DFT results

crystal & space group & case & method & remark & result \\
\hline
cubic Mg1 Se8 Zn7 & F-43m & K substitutional on Mg ($\mathrm{K_{Mg}}$), an ordered alloy & DD-RSH-CAM & - & minimum K–Se interatomic distance in charge state -1 2.84 Å; displacement of K from the lattice site in charge state -1 0.25 Å \\
Ti(cyclo[CCHCHCHCH])Cl$_{3}$* dissociation to TiCl$_{3}$* + cyclo[CCHCHCHCH]* over the Si/Ti-terminated (0001) facet of Ti$_{5}$Si$_{3}$ & - & - & harmonic transition-state theory on r2SCAN+rVV10//rev-vdW-DF2 & the same calculation in rev-vdW-DF2 missed its lab check on barriers; run without spin, with rev-vdW-DF2's change with spin added; the program warned about an electronic state & log10 k$_{b}$ (s⁻¹ per site, unit coverages) at 300 °C 3.9 \\
In-Ga-Zn oxide (amorphous, 1:4:1 metal atomic ratio) & - & O atom (bonded to 2 In and 1 Ga; to 1 In and 2 Ga without the defect; 3.27 Å from the defect) at interstitial H (charge -1; as H on metal; nearest metals In at 1.8 Å, In at 3.0 Å, Ga at 3.1 Å, Ga at 3.2 Å and Ga at 3.2 Å) & HSE06 on r2SCAN geometries & such values missed their lab check; a learned potential made the glass; usually not the lowest form at this charge; includes a lasting rearrangement of the glass & ¹⁷O QCC (C_Q) 4.17 MHz \\
tetragonal TaP (tantalum monophosphide) & I4$_{1}$md & isolated 0.57 nm thick (001) slab, 4 atomic layers, unlike faces with the top one Ta-terminated, with 9 H atoms/nm² adsorbed in an ordered layer on the top face, 300 K, current along the less conductive in-plane <100> axis & PBEsol on rescaled r2SCAN geometries & not checked against measurements; the relaxation wasn't fully converged; functionals differ widely on its moments & ballistic conductance per unit width at E − E$_{F}$ = -0.2 eV 3.50 G₀/nm; ballistic conductance per unit width at E − E$_{F}$ = -0.1 eV 2.57 G₀/nm; ballistic conductance per unit width at E − E$_{F}$ = +0.1 eV 3.49 G₀/nm; ballistic conductance per unit width at E − E$_{F}$ = +0.2 eV 2.14 G₀/nm \\
equilibrium [Fe(H$_{2}$O)$_{6}$]³⁺ + C$_{6}$H$_{6}$NO$_{6}$³⁻ ⇌ [Fe(C$_{6}$H$_{6}$NO$_{6}$)(H$_{2}$O)$_{2}$] + 4 H$_{2}$O in aqueous solution & - & ligand, in any protonation state: nitrilotriacetate & r2SCAN-D4/SMD//B3LYP-D4 with no outer waters & the same calculation in ωB97M-V/SMD missed its lab check; the method's mean absolute error on like measurements is 10.1 log units & base-10 logarithm of the binding constant K at 25 °C 52.6 \\
atomistic model 2 of the all-amorphous SiO$_{2}$-on-InGaZnO$_{4}$ stack & - & Si atom (bonded to 1 H at 1.48 Å and 3 O at 1.62 to 1.64 Å; bonded to the added H; 0.8 Å into the amorphous SiO2 from the interface) at an O vacancy with added H (charge +1; 0.1 Å into the amorphous SiO2 from the interface) in a stack & HSE06 ΔSCF & atoms' shifts narrowly missed their lab check; one small model of the interface; includes a wider rearrangement of the stack; the frozen core made Si's shifts 12% too large in test molecules & Si 2p core-level shift relative to the same atom in the defect-free structure -0.07 eV \\
cubic Al1 Ir1 & Pm-3m & vacancy-mediated migration of Pd, on Al's site, paired with a vacancy of Al & r²SCAN & not checked against measurements; the ideal crystal is unstable in this method; activation energies built on it missed their lab check & migration barrier in all three dimensions 3.30 eV; peak energy of the highest impurity–vacancy exchange step, measured from the most strongly bound impurity–vacancy pair 3.30 eV \\
Si–N bond cleavage by F⁻ in the silicon nitride cluster model Si(NH$_{2}$)$_{3}$-NH$_{2}$ in aqueous solution & - & no further explicit waters, etchant at 1 mol/L, associative path & LC-ωPBE-D3(BJ)/SMD//B3LYP-D4 & this method missed its lab check; with so few waters the separated reactants lie too high, so the etchant seems too reactive & reactant-complex free energy at 25 °C, referenced to the free reactants 10.8 kJ mol⁻¹; free energy of the Si–F bond-forming transition state TS1 relative to the isolated reactants at 25 °C 41.8 kJ mol⁻¹; ΔG$_{IM}$ relative to the sum of the isolated reactants (adduct intermediate, T = 25 °C) 20.7 kJ mol⁻¹; Gibbs energy of the Si–N cleavage transition state (TS2) at 25 °C measured from the reactants at infinite separation 126.3 kJ mol⁻¹; ΔG(separated reactants → product complex) at 25 °C 64.8 kJ mol⁻¹ \\
GaAlAs$_{2}$:Cd (P-4m2, 12.5% of Ga sites, [Cd] = 1.4×10²¹ cm⁻³) & - & ordered alloy, periodic array of neutral dopants, at the undoped r2SCAN lattice, no spin-orbit coupling & LAK on r2SCAN geometries & not checked against measurements & E$_{VBM}$ − E$_{F}$ of the pure host at equal hole concentration with a homogeneous compensating background charge 0.284 eV \\
subsurface interstitial N under the Ru(10-10) surface & - & the most weakly bound atom of an adsorbed layer of 4.3 N atoms/nm² (3 per cell), with the others left on the surface, most stable site 2.15 to 4.3 Å deep & RPBE on rescaled rev-vdW-DF2 geometries & the same calculation in rev-vdW-DF2 missed its lab check on pure metals & ΔE vs. N(ads) 2.49 eV \\
reaction RhCp(CO)2* + O* → RhCp(CO)* + CO2* on Rh(100) & - & - & harmonic transition-state theory on RPBE//rev-vdW-DF2 & a ligand is bound by another atom than usual; an adsorbate's ring lies on the surface, and has nearly left its metal; only an estimate, as no saddle converged & log10 k$_{b}$ (s⁻¹ per site, unit coverages) at 300 °C 8.1 \\
bare a-HfO$_{2}$ & - & Cl atom (in Cl3Hf; bonded to Hf; Cl-Hf 2.34 Å) of reacted HfCl4 (split into Cl3Hf (on Hf and O) and Cl (on Hf)), coverage 0.84 per nm² & r2SCAN ΔSCF on r2SCAN+rVV10 geometries & its lab check passed, but had no case like this; one small patch, and a learned potential made the glass; other products may be lower & Cl 2p3/2 BE (vs. E$_{vac}$ of the adsorbate-free surface, one-point calibration to experiment) 204.02 eV \\